Br<sub>5</sub>Cd<sub>4</sub>Cl<sub>3</sub> in Pm | HSE06+D3(BJ) | enthalpy of formation -1.23 eV/atom
C<sub>3</sub>Mo<sub>4</sub>V<sub>2</sub> in P31m | mBEEF | N(E) within ~0.2 eV of E<sub>F</sub> 0.472 states/eV per atom
SnCuP in P-62m | TM | N(E) within ~0.2 eV of E<sub>F</sub> 0.210 states/eV per atom
BaF<sub>6</sub>Fr<sub>2</sub>Pb in R3 | DFT-HSE06 | volume 24.5 Å³ per atom
CoPt2Sn in P4/mmm, on the lattice of RhPt2Sn | DFT-PBEsol | N(E) within ~0.2 eV of E<sub>F</sub> 0.728 states/eV per atom | average Fermi velocity 1.947 10⁵ m/s | spin polarization around the Fermi energy -67.51 % | max. atomic spin moment m<sub>s</sub> 1.083 μ_B
Ag<sub>4</sub>CaMgSe<sub>8</sub> in I-4 | DFT-HSE06 (remark: doubtful: the average over energy may be far from the value at the Fermi level itself, and can even change the other way) | N(E) within ~0.4 eV of E<sub>F</sub> 0.188 states/eV per atom
HfZrN2 in P4/mmm | rSCAN | calculated band gap E<sub>g</sub> 0.00 eV
C<sub>4</sub>HfNbTa<sub>2</sub> in Pmm2 | DFT (LDA) | volume 11.0 Å³ per atom